DFT results

B2Rb2S5 in No. 62 / r2SCAN+rVV10 / mean Bader atomic volume of rubidium: 28.7 Å³ / mean Bader atomic volume of boron: 4.7 Å³ / mean Bader atomic volume of sulfur: 34.6 Å³
CuNiTi2 in No. 123 / r2SCAN meta-GGA / PDOS(EF) of titanium 3d orbitals per eV per atom of Ti: 1.29 / PDOS(EF) of nickel 3d orbitals per eV per atom of Ni: 0.70 / PDOS(EF) of copper 3d orbitals per eV per atom of Cu: 0.19
GeSiTa in No. 129 / r2SCAN meta-GGA / theoretical band gap with SOC: 0.00 eV [measured: GeSiTa (phase not stated): band gap = 0 eV (metallic, no gap)]
O5SbTl5 in No. 36 / r2SCAN meta-GGA / conduction-band effective mass along a: 0.66 m_e / electron effective mass along [010]: 0.75 m_e / me* along c: 1.6 m_e
AsCaPd2 in No. 62 / r2SCAN meta-GGA / plasma energy ħω_p: 2.53 eV / √⟨v_F²⟩: 3.36 ×10⁵ m/s / figure of merit ρ0λ: 28.2 ×10⁻¹⁶ Ω m² / min. plasma freq.: 1.80 eV / max. plasma freq.: 3.26 eV / ρλ product along the best axis: 18.7 ×10⁻¹⁶ Ω m²
Ca3Cl2Fe2O5 in No. 139 / r2SCAN+U+rVV10 / incompressibility: 86 GPa
C10H12N2 in No. 9 / r2SCAN+rVV10 / m*_DOS (electrons): 11 m_e / effective conduction band density of states (300 K): 8.8e+20 per cm³ / energy offset of the second conduction band from the first: 0.00 eV / hole effective mass: 4.7 m_e / m*_DOS,h: 8.6 m_e / valence-band effective DOS at room temperature: 6.4e+20 per cm³
Al2CuMn in No. 123 / r2SCAN meta-GGA / EFG Vzz (Mn): -0.35 ×10²¹ V/m² / ηQ(Mn): 0.00 / magnitude of the Mn quadrupole coupling constant: 2.76 MHz / max. NQR freq. (Mn): 0.829 MHz / EFG Vzz (Cu): 3.16 ×10²¹ V/m² / ηQ(Cu): 0.00
C2N4NaSc in No. 60 / r2SCAN+SOC / spin splitting ΔEVB: 0.00 meV / VB spin-splitting coefficient α: 0.00 eV Å / magnitude of the conduction-band spin splitting: 0.00 meV / spin-splitting coefficient α for conduction electrons: 0.00 eV Å
AlPSe4 in No. 112 / r2SCAN+rVV10 shifted to the HSE06 gap / no(589 nm): 2.57 / refractive index for 589 nm light polarised parallel to the c-axis: 2.54
SrHAsO4·H2O in No. 61 / r2SCAN meta-GGA / n(H 1s) per atom summed over filled states: 0.4 / centroid of the occupied H 1s PDOS (E_VBM = 0): -6.23 eV / n(As 4s) per atom summed over filled states: 0.5 / centroid of the occupied As 4s PDOS (E_VBM = 0): -7.89 eV / n(As 4p) per atom summed over filled states: 1.2 / centroid of the occupied As 4p PDOS (E_VBM = 0): -3.98 eV
KMgPO4·H2O in Pmn21 / r2SCAN meta-GGA / EFG Vzz (P): -2.51 ×10²¹ V/m² / ηQ(P): 0.72
I4RaSr in No. 166 / r2SCAN+rVV10 / m*_DOS (electrons): 1.1 m_e / effective conduction band density of states (300 K): 3.1e+19 per cm³ / energy offset of the second conduction band from the first: 1.01 eV / hole effective mass: 0.80 m_e / m*_DOS,h: 2.6 m_e / valence-band effective DOS at room temperature: 1.1e+20 per cm³
Ba4GaN3O in No. 61 / r2SCAN meta-GGA / E_above_hull: 50 meV/atom / cohesion energy: 4.24 eV per atom / ρ_calc: 5.87 g/cm3
ordered Sr0.5Ca0.5CrO4 in No. 119 / r2SCAN shifted to the HSE06 gap / lowest photon energy with direct absorption coefficient α_dir ≥ 1 μm⁻¹: 3.98 eV / theoretical absorption onset energy minus bandgap: 0.19 eV / lowest photon energy with direct absorption coefficient α_dir ≥ 10 μm⁻¹: 4.30 eV / direct absorption coefficient at 589 nm: 0.00 per μm / ideal solar cell efficiency η (thickness L = 0.5 μm, direct absorption): 0.0 %
Mg2MnN3 in Cmc21 / r2SCAN meta-GGA / shortest Mn–N bond length: 1.74 Å / shortest Mg–N bond length: 2.07 Å